Calculated properties

crystal	space group	functional	formation energy [eV/atom]	experiment
orthorhombic TeO<sub>3</sub>	Pnma	r²SCAN	-0.92	TeO3 (R-3c): formation enthalpy -348 kJ/mol, or -0.902 eV/atom (298 K)